pristine Cu(111), ordered monolayer of the carboxylic acid C5H10O2 (R-COOH → RCOO* + ½ H2, R = butyl), 5.21 molecules per nm², 2 per cell | optB88-vdW on rev-vdW-DF2 geometries (remark: not checked against measurements) | energy change per molecule on reaction of the gas with the uncoated surface (negative if energy is released): -1.10 eV
bare α-Al2O3(0001), ordered monolayer of the sulfonic acid C10H5F17O3S (R-SO3H → RSO3* + H*, R = 1H,1H,2H,2H-perfluorodecyl, H* on a surface anion), 2.56 molecules per nm², 1 per cell | r2SCAN+rVV10 on rev-vdW-DF2 geometries (remark: not checked against measurements) | energy change per molecule on reaction of the gas with the uncoated surface (negative if energy is released): -3.75 eV